Computed values

At the r²SCAN level, Ni5Ga3 (Cmmm) (with the a axis shorter than b) (remark: not checked against measurements) shows a ballistic conductance per unit area across the (111) plane of 0.582 ×10¹⁵ S/m² and an orientation-averaged ballistic conductance per unit area of 0.577 ×10¹⁵ S/m². According to GGA-PBEsol, tetragonal LaCu2Sn2 (P4/nmm) (r2SCAN structure) has a ballistic conductance per unit area across the (001) plane of 0.337 ×10¹⁵ S/m², a ballistic conductance per unit area across the (100) plane of 0.477 ×10¹⁵ S/m², a ballistic conductance per unit area across the (110) plane of 0.458 ×10¹⁵ S/m², a ballistic conductance per unit area across the (101) plane of 0.467 ×10¹⁵ S/m² and a ballistic conductance per unit area across the (111) plane of 0.454 ×10¹⁵ S/m². According to r²SCAN, orthorhombic TiPdGe (Pnma) (r2SCAN structure, axes b < a < c) (remark: its Fermi surface is small, so slight doping could change this greatly) has a ballistic conductance per unit area across the (001) plane of 0.0457 ×10¹⁵ S/m², a ballistic conductance per unit area across the (100) plane of 0.0412 ×10¹⁵ S/m², a ballistic conductance per unit area across the (010) plane of 0.0534 ×10¹⁵ S/m², a ballistic conductance per unit area across the (110) plane of 0.0517 ×10¹⁵ S/m², a ballistic conductance per unit area across the (101) plane of 0.0428 ×10¹⁵ S/m² and a ballistic conductance per unit area across the (011) plane of 0.0519 ×10¹⁵ S/m². At the HSE level, orthorhombic SrAuIn (Pnma) (r2SCAN structure, axes b < a < c) shows a ballistic conductance per unit area across the (001) plane of 0.288 ×10¹⁵ S/m², a ballistic conductance per unit area across the (100) plane of 0.226 ×10¹⁵ S/m², a ballistic conductance per unit area across the (010) plane of 0.302 ×10¹⁵ S/m², a ballistic conductance per unit area across the (110) plane of 0.289 ×10¹⁵ S/m², a ballistic conductance per unit area across the (101) plane of 0.263 ×10¹⁵ S/m² and a ballistic conductance per unit area across the (011) plane of 0.310 ×10¹⁵ S/m². According to HSE, tetragonal NbTe4 (niobium tetratelluride) (P4/mcc) (r2SCAN structure) (remark: without dispersion, so weakly bound layers or chains may lie too far apart) has a ballistic conductance per unit area across the (001) plane of 0.253 ×10¹⁵ S/m², a ballistic conductance per unit area across the (100) plane of 0.110 ×10¹⁵ S/m², a ballistic conductance per unit area across the (110) plane of 0.110 ×10¹⁵ S/m², a ballistic conductance per unit area across the (101) plane of 0.207 ×10¹⁵ S/m² and a ballistic conductance per unit area across the (111) plane of 0.181 ×10¹⁵ S/m². According to r2SCAN+SOC, cubic Ag (elemental silver) (Fm-3m) (r2SCAN structure) has a ballistic conductance per unit area across the (001) plane of 0.855 ×10¹⁵ S/m², a ballistic conductance per unit area across the (110) plane of 0.907 ×10¹⁵ S/m² and a ballistic conductance per unit area across the (111) plane of 0.865 ×10¹⁵ S/m². At the GGA-PBEsol level, fcc gold (r2SCAN structure) shows a ballistic conductance per unit area across the (001) plane of 0.864 ×10¹⁵ S/m², a ballistic conductance per unit area across the (110) plane of 0.900 ×10¹⁵ S/m² and a ballistic conductance per unit area across the (111) plane of 0.840 ×10¹⁵ S/m². According to LAK, orthorhombic NbNiAs (Pnma) (r2SCAN structure, axes b < a < c) has a ballistic conductance per unit area across the (111) plane of 0.153 ×10¹⁵ S/m². According to r²SCAN, rammelsbergite (NiAs2) (Pnnm) (r2SCAN structure, axes c < a < b) has a ballistic conductance per unit area across the (001) plane of 0.471 ×10¹⁵ S/m², a ballistic conductance per unit area across the (100) plane of 0.416 ×10¹⁵ S/m², a ballistic conductance per unit area across the (010) plane of 0.428 ×10¹⁵ S/m², a ballistic conductance per unit area across the (110) plane of 0.426 ×10¹⁵ S/m², a ballistic conductance per unit area across the (101) plane of 0.483 ×10¹⁵ S/m² and a ballistic conductance per unit area across the (011) plane of 0.467 ×10¹⁵ S/m². According to GGA-PBEsol, tetragonal Ti2Ni2In (P4_2/mnm) (r2SCAN structure) has a ballistic conductance per unit area across the (001) plane of 0.656 ×10¹⁵ S/m², a ballistic conductance per unit area across the (100) plane of 0.350 ×10¹⁵ S/m², a ballistic conductance per unit area across the (110) plane of 0.322 ×10¹⁵ S/m², a ballistic conductance per unit area across the (101) plane of 0.555 ×10¹⁵ S/m² and a ballistic conductance per unit area across the (111) plane of 0.499 ×10¹⁵ S/m². According to GGA-PBEsol, B2 YMg (r2SCAN structure) has a ballistic conductance per unit area across the (001) plane of 0.634 ×10¹⁵ S/m², a ballistic conductance per unit area across the (110) plane of 0.640 ×10¹⁵ S/m² and a ballistic conductance per unit area across the (111) plane of 0.605 ×10¹⁵ S/m². At the GGA-PBEsol level, orthorhombic BaAg (Pnma) (r2SCAN structure, axes b < c < a) shows a ballistic conductance per unit area across the (001) plane of 0.250 ×10¹⁵ S/m², a ballistic conductance per unit area across the (100) plane of 0.242 ×10¹⁵ S/m², a ballistic conductance per unit area across the (010) plane of 0.287 ×10¹⁵ S/m², a ballistic conductance per unit area across the (110) plane of 0.288 ×10¹⁵ S/m², a ballistic conductance per unit area across the (101) plane of 0.255 ×10¹⁵ S/m² and a ballistic conductance per unit area across the (011) plane of 0.284 ×10¹⁵ S/m². At the LAK level, orthorhombic CaAg (Cmcm) (remark: not checked against measurements) shows a ballistic conductance per unit area across the (111) plane of 0.593 ×10¹⁵ S/m² and an orientation-averaged ballistic conductance per unit area of 0.568 ×10¹⁵ S/m². At the GGA-PBEsol level, rock-salt YS (Fm-3m) (remark: not checked against measurements) shows a ballistic conductance per unit area across the (001) plane of 0.718 ×10¹⁵ S/m², a ballistic conductance per unit area across the (110) plane of 0.783 ×10¹⁵ S/m², a ballistic conductance per unit area across the (111) plane of 0.807 ×10¹⁵ S/m² and an orientation-averaged ballistic conductance per unit area of 0.772 ×10¹⁵ S/m². At the HSE level, C15 LaRh2 (Fd-3m) (r2SCAN structure) shows a ballistic conductance per unit area across the (001) plane of 0.436 ×10¹⁵ S/m², a ballistic conductance per unit area across the (110) plane of 0.408 ×10¹⁵ S/m² and a ballistic conductance per unit area across the (111) plane of 0.408 ×10¹⁵ S/m². At the HSE level, Chevrel phase LuMo6S8 (r2SCAN structure) shows a ballistic conductance per unit area across the (0001) plane of 0.254 ×10¹⁵ S/m², a ballistic conductance per unit area across the (10-10) plane of 0.0904 ×10¹⁵ S/m², a ballistic conductance per unit area across the (11-20) plane of 0.0909 ×10¹⁵ S/m² and a ballistic conductance per unit area across the (10-11) plane of 0.166 ×10¹⁵ S/m². According to HSE, CsCl-type LiPb (remark: not checked against measurements; the lattice has imaginary phonons at 295 K in one or more functionals) has a ballistic conductance per unit area across the (001) plane of 0.784 ×10¹⁵ S/m², a ballistic conductance per unit area across the (110) plane of 0.901 ×10¹⁵ S/m², a ballistic conductance per unit area across the (111) plane of 0.986 ×10¹⁵ S/m² and an orientation-averaged ballistic conductance per unit area of 0.893 ×10¹⁵ S/m². At the r²SCAN level, Rh2B (Pnma) (r2SCAN structure, axes b < a < c) shows a ballistic conductance per unit area across the (111) plane of 0.629 ×10¹⁵ S/m². At the r2SCAN+SOC level, Mg3Ir (P63cm) (r2SCAN structure) shows a ballistic conductance per unit area across the (0001) plane of 0.378 ×10¹⁵ S/m², a ballistic conductance per unit area across the (10-10) plane of 0.392 ×10¹⁵ S/m², a ballistic conductance per unit area across the (11-20) plane of 0.394 ×10¹⁵ S/m² and a ballistic conductance per unit area across the (10-11) plane of 0.423 ×10¹⁵ S/m². According to r²SCAN, orthorhombic Sr2PbGe2 (Cmmm) (r2SCAN structure, axes a < c < b) has a ballistic conductance per unit area across the (111) plane of 0.344 ×10¹⁵ S/m². At the GGA-PBEsol level, rock-salt ZrN (Fm-3m) (remark: not checked against measurements) shows a ballistic conductance per unit area across the (001) plane of 1.07 ×10¹⁵ S/m², a ballistic conductance per unit area across the (110) plane of 1.15 ×10¹⁵ S/m², a ballistic conductance per unit area across the (111) plane of 1.19 ×10¹⁵ S/m² and an orientation-averaged ballistic conductance per unit area of 1.14 ×10¹⁵ S/m². At the HSE level, orthorhombic La3Ni4Si4 (Immm) (r2SCAN structure, axes a < b < c) shows a ballistic conductance per unit area across the (111) plane of 0.502 ×10¹⁵ S/m². According to GGA-PBEsol, YNiGa2 (Cmcm) (r2SCAN structure, axes a < c < b) has a ballistic conductance per unit area across the (001) plane of 0.307 ×10¹⁵ S/m², a ballistic conductance per unit area across the (100) plane of 0.539 ×10¹⁵ S/m², a ballistic conductance per unit area across the (010) plane of 0.340 ×10¹⁵ S/m², a ballistic conductance per unit area across the (110) plane of 0.524 ×10¹⁵ S/m², a ballistic conductance per unit area across the (101) plane of 0.498 ×10¹⁵ S/m² and a ballistic conductance per unit area across the (011) plane of 0.361 ×10¹⁵ S/m². According to LAK, orthorhombic Mg2Hg (Pnma) (r2SCAN structure, axes b < a < c) has a ballistic conductance per unit area across the (001) plane of 0.606 ×10¹⁵ S/m², a ballistic conductance per unit area across the (100) plane of 0.587 ×10¹⁵ S/m², a ballistic conductance per unit area across the (010) plane of 0.562 ×10¹⁵ S/m², a ballistic conductance per unit area across the (110) plane of 0.608 ×10¹⁵ S/m², a ballistic conductance per unit area across the (101) plane of 0.585 ×10¹⁵ S/m² and a ballistic conductance per unit area across the (011) plane of 0.590 ×10¹⁵ S/m². According to LAK, LaPdGa6 (P4/mmm) (r2SCAN structure) has a ballistic conductance per unit area across the (001) plane of 0.264 ×10¹⁵ S/m², a ballistic conductance per unit area across the (100) plane of 0.472 ×10¹⁵ S/m², a ballistic conductance per unit area across the (110) plane of 0.445 ×10¹⁵ S/m², a ballistic conductance per unit area across the (101) plane of 0.444 ×10¹⁵ S/m² and a ballistic conductance per unit area across the (111) plane of 0.431 ×10¹⁵ S/m². At the HSE level, cubic Bi2Ir2O7 (bismuth iridate) (Fd-3m) (r2SCAN structure) shows a ballistic conductance per unit area across the (001) plane of 0.327 ×10¹⁵ S/m², a ballistic conductance per unit area across the (110) plane of 0.328 ×10¹⁵ S/m² and a ballistic conductance per unit area across the (111) plane of 0.313 ×10¹⁵ S/m². According to r²SCAN, tetragonal BaNi2Ge2 (I4/mmm) (r2SCAN structure) has a ballistic conductance per unit area across the (001) plane of 0.253 ×10¹⁵ S/m², a ballistic conductance per unit area across the (100) plane of 0.642 ×10¹⁵ S/m², a ballistic conductance per unit area across the (110) plane of 0.594 ×10¹⁵ S/m², a ballistic conductance per unit area across the (101) plane of 0.638 ×10¹⁵ S/m² and a ballistic conductance per unit area across the (111) plane of 0.595 ×10¹⁵ S/m². At the LAK level, cubic LiPdIn2 (Fm-3m) (r2SCAN structure) shows a ballistic conductance per unit area across the (001) plane of 0.580 ×10¹⁵ S/m², a ballistic conductance per unit area across the (110) plane of 0.591 ×10¹⁵ S/m² and a ballistic conductance per unit area across the (111) plane of 0.621 ×10¹⁵ S/m². At the LAK level, hexagonal La3ZrSb5 (P6_3/mcm) (r2SCAN structure) (remark: without dispersion, so weakly bound layers or chains may lie too far apart) shows a ballistic conductance per unit area across the (0001) plane of 0.304 ×10¹⁵ S/m², a ballistic conductance per unit area across the (10-10) plane of 0.144 ×10¹⁵ S/m², a ballistic conductance per unit area across the (11-20) plane of 0.145 ×10¹⁵ S/m² and a ballistic conductance per unit area across the (10-11) plane of 0.270 ×10¹⁵ S/m². At the HSE level, cubic YNi2 (Fd-3m) (r2SCAN structure) shows a ballistic conductance per unit area across the (001) plane of 0.377 ×10¹⁵ S/m², a ballistic conductance per unit area across the (110) plane of 0.397 ×10¹⁵ S/m² and a ballistic conductance per unit area across the (111) plane of 0.407 ×10¹⁵ S/m². At the r²SCAN level, La3HfBi5 (P63/mcm) (r2SCAN structure) (remark: without dispersion, so weakly bound layers or chains may lie too far apart) shows a ballistic conductance per unit area across the (0001) plane of 0.266 ×10¹⁵ S/m², a ballistic conductance per unit area across the (10-10) plane of 0.103 ×10¹⁵ S/m², a ballistic conductance per unit area across the (11-20) plane of 0.105 ×10¹⁵ S/m² and a ballistic conductance per unit area across the (10-11) plane of 0.232 ×10¹⁵ S/m². According to GGA-PBEsol, PtSn4-type IrSn4 (r2SCAN structure, axes c < a < b) has a ballistic conductance per unit area across the (111) plane of 0.414 ×10¹⁵ S/m².